Simulation summary

The neutral point defect V_Sn in ZrPdNiSn in F-43m (supercell size: 32 atoms, reference: pure elements) was studied in SevenNet-0 (machine-learned potential), where its energy of formation equals 1.27 eV. Within DFT-r2SCAN, Ag2HgSiOTe3 in Cm is found to have a V/N of 28.3 Å³ per atom. Within DFT-PBEsol, Co2NiAg in P4mm is found to have a formation enthalpy of 0.20 eV per atom. Bi2InO4F in C2/m was studied in DFT-r2SCAN, where its m_h* (harmonic average over directions) equals 1.449 m0. TaW in P-1 was studied in GAM, where its density of states within about 0.4 eV of the Fermi energy equals 0.751 states/eV per atom. a (110)-oriented HfAu5 surface in C2/m (t_film = 14.4 Å) was studied in DFT-r2SCAN, where its calculated E_gap equals 0.00 eV. Within DFT-r2SCAN, a (10-10)-oriented Sr2Pt3Zn6 surface in P-62m (t_film = 6.7 Å) is found to have a mean nearest-neighbor separation of 2.604 angstrom, a slab thickness between the outermost nuclei of 4.642 angstrom and a min. internuclear distance of 2.450 angstrom. The point defect Se_S (site 2 of 7) in TiSn3S7Te in P3m1 (sublattice concentration 1/21) was studied in DFT (LDA), where its density of states within about 0.4 eV of the Fermi energy equals 0.321 states/eV per atom. Within DFT-PBEsol, a (001) slab of YAl (approximately 11 Å thick, with Ga on the outermost Al sites) is found to have a mean nearest-neighbor separation of 2.868 angstrom, a thickness d from the bottommost to the topmost atom of 8.895 angstrom and a substituent–host nearest-neighbor distance in the film of 2.680 angstrom. Within DFT-PBEsol, a neutral B-on-Co antisite in Sc2Co6B in Fm-3m (36-atom cell) is found to have a maximum host-atom displacement of 0.219 angstrom. Cu4La3SbO4S2Se2 in I4mm was studied in vdW-DF-cx, where its m_h* (harmonic average over directions) equals 1.124 m0. Within PET-MAD-S 1.6 (machine-learned potential), MgCd2Hg2Te5 in R3m is found to have a V/N of 35.0 Å³ per atom. Ag substituting for Si in akimotoite (MgSiO3) in R-3 (1 in 8) was studied in DFT-r2SCAN, where its cell length a equals 4.803 angstrom, its lattice constant c equals 13.61 angstrom, its mean distance between the dopant and its 6 nearest neighbours equals 2.042 angstrom and its change in cell volume per atom equals 3.434 %. The point defect Sb_As (8-fold site) in HfZrTiPd2Ni2As4 in Pm (sublattice concentration 1/16) was studied in HISS, where its calculated energy gap between occupied and unoccupied states equals 0.000 eV. Within DFT-HSE06, the point defect Mg_Cu (site 5 of 5) in Pt4NiCu11 in Fmmm (sublattice concentration 1/22) is found to have a density of states within about 0.4 eV of the Fermi energy of 0.333 states/eV per atom. Within DFT-PBEsol, Rb2ZrSb2 in Ibam is found to have a K_0 of 17 GPa. BaCaZn in P4/nmm was studied in PET-OMAD-S (machine-learned potential), where its second-order elastic constant C44 equals 11.03 GPa, its Poisson's ratio from the Hill-averaged bulk and shear moduli equals 0.227, its v_L (polycrystal) equals 2.960 km/s, its polycrystalline transverse sound velocity equals 1.759 km/s and its elastic-constant Debye temperature T_D equals 178.8 K. Within DFT-PBEsol, Fe4Co3Pd in I4_1/amd (remark: without LO-TO splitting) is found to have an ω_max(Γ) of 291 1/cm. The (110) surface of Sc3AgIn2 in P4/mmm (7.1 Å film) was studied in HISS, where its calculated E_gap equals 0.00 eV. a (010)-oriented ScHf5C6 surface in C2/m (t_film = 9.8 Å) was studied in optB88-vdW, where its density of states within about 0.2 eV of the Fermi energy equals 0.390 states/eV per atom. CaAg2Ga2 in P4/nmm was studied in DFT-r2SCAN, where its cell length a equals 4.325 angstrom and its lattice constant c equals 10.98 angstrom. Within PBEsol+DMFT, L12 Ni3Ge in Pm-3m is found to have a maximum dynamically screened moment of a d shell in the paramagnetic state of 0.081 μ_B and a largest instantaneous d-electron local moment of 1.004 μ_B. As substituting for P in CoPSe in Pca21 (1 in 8) was studied in DFT-r2SCAN, where its cell length a equals 5.598 angstrom, its cell parameter along the b axis equals 5.633 angstrom, its lattice constant c equals 5.588 angstrom, its mean distance between the dopant and its 4 nearest neighbours equals 2.334 angstrom and its change in cell volume per atom equals 1.098 %. a (100)-oriented ZrPd5Ag2 surface in I4/mmm (t_film = 6.0 Å) was studied in HSE12, where its electron work function equals 4.46 eV. Within DFT-r2SCAN, the neutral point defect Au_Ga in Y4AuGaO in P2_1/m (supercell size: 28 atoms, reference: pure elements) is found to have an energy of formation of -0.30 eV. The (100) surface of PtNi8 in I4/mmm (7.5 Å film) was studied in DFT-r2SCAN, where its specific surface energy equals 2.33 J m-2. a (110)-oriented LaYGa2 surface in P4/mmm (t_film = 10.2 Å) was studied in DFT-HSE06, where its electron work function equals 3.09 eV. The neutral point defect V_Pt in MgPt6Pd in Fm-3m (supercell size: 32 atoms, reference: pure elements) was studied in DFT-HSE06 (remark: doubtful: it includes the strain energy of another functional's geometry), where its energy of formation equals 1.72 eV. Within DFT-r2SCAN, the point defect Ni_Co in CoCu6Al in Pmmm (sublattice concentration 1/4) is found to have a cell length a of 3.621 angstrom, a cell parameter along the b axis of 3.635 angstrom, a lattice constant c of 7.120 angstrom, a mean distance between the dopant and its 12 nearest neighbours of 2.526 angstrom and a change in cell volume per atom of -0.382 %. Within r2SCAN+D3(BJ)-ATM, a (100)-oriented ordered CdS0.6Te0.4 surface in Imm2 (t_film = 8.6 Å) is found to have an EA of 3.94 eV. Within rev-vdW-DF2, SnHgSe2 in R3m is found to have a V/N of 30.7 Å³ per atom. Within DFT-r2SCAN, Ga2BP3 in Cm is found to have a m_h* (harmonic average over directions) of 0.260 m0.